DFT results

Task: estimate the HISS result for Ti<sub>8</sub>ZnSb<sub>2</sub>(001) surface (C2/m) (film 19.1 angstroms in thickness).
Answer: workfunction 3.81 eV

Task: estimate the hybrid DFT (HSE06) result for TaCrN(10-10) surface (P31m) (film 8.7 angstroms in thickness) (remark: doubtful).
Answer: workfunction 3.74 eV

Task: estimate the rVV10 result for a sheet of Cu2MoCl6 (R3) (2 layers).
Answer: workfunction 5.88 eV

Q: What does SG4 give for Pd<sub>8</sub>Al<sub>2</sub>Sb(100) surface (C2/m) (film 13.2 angstroms in thickness)?
A: The workfunction is 4.45 eV.

Task: estimate the DFT-PBEsol result for a (100)-oriented slab of SrAu<sub>2</sub>Al<sub>2</sub> (film thickness ~9 Å, plane indexed on the ordered lattice, Ge replacing the outermost Al atoms).
Answer: workfunction 3.98 eV

Q: What does v2-sregTM give for a freestanding sheet of InSbTe<sub>2</sub>?
A: The workfunction is 3.95 eV.

Q: What does rMS-RPBEl give for ScPd<sub>4</sub>As<sub>2</sub>(001) surface (P4<sub>2</sub>/mnm) (film 10.0 angstroms in thickness)?
A: The workfunction is 4.39 eV.

Task: estimate the r2SCAN+rVV10 result for Rh<sub>2</sub>Si(100) surface (Pnma) (film 10.7 angstroms in thickness).
Answer: workfunction 4.50 eV

Q: What does DFT (LDA) give for the (100) surface of LaScRhSi2 (I-4m2) (4.2 Å film)?
A: The workfunction is 2.92 eV.

Q: What does hybrid DFT (HSE06) give for Ba<sub>2</sub>Cu<sub>3</sub>BiO<sub>6</sub>(101) surface (P4/mmm) (film 3.7 angstroms in thickness)?
A: The workfunction is 4.16 eV.

Task: estimate the DFT-PBEsol result for Sc<sub>2</sub>Ru<sub>3</sub>In(100) surface (Cmmm) (film 8.8 angstroms in thickness).
Answer: workfunction 4.35 eV

Q: What does hybrid DFT (HSE06) give for the (100) surface of BaCa2Au2 (I4/mmm) (9.6 Å film)?
A: The workfunction is 2.73 eV.

Q: What does SOGGA give for MnCoZn<sub>2</sub>(100) surface (I4/mmm) (film 7.3 angstroms in thickness)?
A: The workfunction is 4.30 eV.

Q: What does HSEsol give for NbPd<sub>3</sub>Zn<sub>2</sub>(110) surface (P4/mmm) (film 6.0 angstroms in thickness)?
A: The workfunction is 4.45 eV.

Task: estimate the DFT (r2SCAN) result for the (010) surface of Ca3Ni2Sn4 (C2/m) (6.8 Å film).
Answer: workfunction 3.75 eV

Q: What does HISS give for Ta<sub>5</sub>Au(100) surface (Cmmm) (film 5.1 angstroms in thickness)?
A: The workfunction is 3.95 eV.

Q: What does HSE12s give for Ti<sub>3</sub>WRu<sub>4</sub>(11-20) surface (R-3m) (film 8.6 angstroms in thickness)?
A: The workfunction is 4.68 eV.

Q: What does hybrid DFT (HSE06) give for Hf<sub>2</sub>PtNiSi<sub>2</sub>(11-20) surface (R3m) (film 6.3 angstroms in thickness) (remark: doubtful: the run may have ended in a false, metastable or unconverged electronic or spin state)?
A: The workfunction is 4.15 eV.

Q: What does hybrid DFT (HSE06) give for V<sub>2</sub>Ni<sub>3</sub>(100) surface (Cmcm) (film 6.3 angstroms in thickness) (remark: doubtful)?
A: The workfunction is 4.09 eV.

Task: estimate the hybrid DFT (HSE06) result for VHfNbC<sub>3</sub>(11-20) surface (P3m1) (film 6.2 angstroms in thickness).
Answer: workfunction 3.65 eV

Task: estimate the rMS-RPBEl result for the (110) surface of MoPt (Pmma) (5.8 Å film).
Answer: workfunction 4.42 eV

Q: What does DFT (LDA) give for marcasite-type NiSe<sub>2</sub>(001) surface (Pnnm) (film 3.6 angstroms in thickness)?
A: The workfunction is 4.83 eV.

Task: estimate the DFT-PBEsol result for IrRh<sub>2</sub>CoAl<sub>4</sub>(11-20) surface (R-3m) (film 6.2 angstroms in thickness).
Answer: workfunction 4.98 eV

Q: What does hybrid DFT (HSE06) give for the (001) surface of Rh8Co (I4/mmm) (3.7 Å film) (remark: not the ground state; doubtful)?
A: The workfunction is 4.45 eV.

Task: estimate the r2SCAN+SOC result for BaRhB(100) surface (P4/nmm) (film 9.7 angstroms in thickness).
Answer: workfunction 2.74 eV

Task: estimate the MS1 result for Y<sub>6</sub>In<sub>3</sub>O<sub>2</sub>(101) surface (I4/mmm) (film 4.6 angstroms in thickness).
Answer: workfunction 2.62 eV

Task: estimate the DFT (r2SCAN) result for a (110)-oriented slab of LiNi<sub>2</sub>Si (~10 Å thick, outermost Li replaced by Mg).
Answer: workfunction 3.83 eV

Q: What does rVV10 give for a (10-10)-oriented slab of CaBi (~13 Å thick) (remark: doubtful)?
A: The workfunction is 2.98 eV.

Q: What does DFT (r2SCAN) give for the (110) surface of Sc4Pd5Ag (P4/mmm) (4.7 Å film)?
A: The workfunction is 3.68 eV.

Task: estimate the r2SCAN+D3(BJ) result for a freestanding sheet of TiSe<sub>2</sub> (P6<sub>3</sub>/mmc) (number of layers: 2) (remark: doubtful).
Answer: workfunction 5.67 eV

Task: estimate the vdW-DF-cx result for IrPd<sub>3</sub>(100) surface (I4/mmm) (film 7.8 angstroms in thickness).
Answer: workfunction 5.28 eV

Task: estimate the hybrid DFT (HSE06) result for the (100) surface of LaRu2SiAs (I4mm) (10.5 Å film).
Answer: workfunction 4.06 eV